Simulation summary

LiAg$_2$AsTeS$_3$ (Pmn2$_1$) by DFT-r2SCAN → volume per atom 24 Å³ per atom
Au2SnSb (P63/mmc) by DFT-r2SCAN → formation enthalpy -0.1 eV atom⁻¹
TiNb$_2$C$_3$ (C2/m) by DFT-r2SCAN → volume per atom 11 Å³ per atom
NiAlO$_2$ (R$\bar{3}$m), temperature: 300 by Boltzmann equation in PET-OMat, on a structure that the potential relaxed and DFT didn't → average κ$_L$ at 300 K (MLIP, BTE) 31.42 W/mK, BTE-calculated κ$_{latt}$ in the direction of easiest heat flow at 300 K (ML interatomic potential) 38.35 W/mK, smallest principal value of the MLIP-based BTE lattice thermal conductivity tensor at 300 K 27.96 W/mK, κ$_{ph}$ anisotropy ratio (max/min, 300 K, MLFF + BTE) 1.37, direction-averaged LTC in the isotopically pure limit at 300 K (MLP-based phonon BTE) 32.11 W/mK, average phonon linewidth-to-frequency ratio at 300 K from the Boltzmann transport equation with a machine-learned interatomic potential 5.45 %